Computed values

RPBE//r²SCAN+rVV10 predicts that single-layer MoS₂ with 1.4 adsorbed F atoms per nm² (1.40 nm² supercell) has a vacuum-level shift ΔE_vac from the unmodified surface, with the slab-interior potential as reference of 0.21 eV.